DFT results

## Si at the (11-21)[1-100] symmetric tilt grain boundary in hcp Ru, one solute atom per 0.84 nm²
RPBE results
remark: the same calculation in r2SCAN missed its lab check
segregation energy from a substitutional site in bulk Ru (negative if bound) (most stable site): -0.71 eV

## S at the coincidence interface of Ru(0001) with β-Si3N4(0001), one solute atom per 1.58 nm², matched at 25:3 surface cells, rotated by 30°, Si3N4 strained by 2.6% and 2.6%
r2SCAN meta-GGA results
remark: not checked against measurements; an idealized interface, with no sites tried inside the Si3N4
segregation energy from a substitutional site in bulk Ru (negative if bound) (most stable site): -2.60 eV

## Al at the coincidence interface of Ru(0001) with bcc Ta(110), one solute atom per 0.76 nm², matched at 6:5 surface cells, rotated by 19.5°, Ta strained by 0.2% and -1.8%
r2SCAN meta-GGA results
remark: not checked against measurements; an idealized interface, with no sites tried inside the Ta
segregation energy from a substitutional site in bulk Ru (negative if bound) (most stable site): -0.29 eV

## Co segregant at the N-terminated Ru(0001)/TiN(111) coincidence interface, 1.01 nm² of interface per solute atom, surface cell ratio 16:13, relative rotation 13.9°, residual TiN strain 0.3% / 0.3%
RPBE results
remark: not checked against measurements; an idealized interface, with no sites tried inside the TiN
segregation energy from a substitutional site in bulk Ru (negative if bound) (most stable site): -0.31 eV